Simulation summary

orthorhombic Hf5TaN6 (Amm2) (biaxially strained by -0.8% in the (001) plane) was studied in DFT (PBE), where its maximum distance from Hf to its first-shell neighbors equals 2.294 Å and its out-of-plane strain ε_⊥ for the (001) orientation equals 0.440 %.
orthorhombic Sn3HfF10 (Pmmm) (under 3 GPa) was studied in DFT (PBE), where its maximum distance from Hf to its first-shell neighbors equals 2.187 Å and its volume change equals -3.617 %.
Within DFT (PBE), HfO2 (Pca21) (+0.5% uniaxial strain along [100]) is found to have a maximum distance from Hf to its first-shell neighbors of 2.280 Å and an avg. transverse strain ε_T of -0.106 %.
HfSnS4 (Cmmm) (-1% biaxial strain in the (001) plane) was studied in DFT (PBE), where its maximum distance from Hf to its first-shell neighbors equals 2.558 Å and its out-of-plane strain ε_⊥ for the (001) orientation equals 0.812 %.
Within DFT (PBEsol), monoclinic Y2HfTiO7 (Cm) (biaxially strained by +0.5% in the (100) plane) is found to have a maximum distance from Hf to its first-shell neighbors of 1.995 Å and an out-of-plane strain ε_⊥ for the (100) orientation of -0.497 %.
Within DFT (r2SCAN), orthorhombic HfZrTi2O8 (C222) (uniaxial strain ∥ [010]: +3%) is found to have a maximum distance from Hf to its first-shell neighbors of 2.176 Å and an avg. transverse strain ε_T of -0.930 %.
monoclinic HfTi7Si7Ge (Pm) (under 4.5 GPa) was studied in DFT (r2SCAN), where its maximum distance from Hf to its first-shell neighbors equals 2.814 Å and its volume change equals -2.758 %.
HfZrO4 (P21/m) (+1% biaxial strain in the (001) plane) was studied in DFT (PBEsol), where its maximum distance from Hf to its first-shell neighbors equals 2.065 Å and its out-of-plane strain ε_⊥ for the (001) orientation equals -0.775 %.